* indium phosphide (#216), ordered alloy with magnesium at a site fraction x = 1/8 on the indium sublattice, neutral In7MgP8 cell of symmetry F-43m, in tension along [111], other stresses relaxed: r²SCAN distance between the In-P neighbours that the load stretches most (at 20% tensile strain) 3.683 Å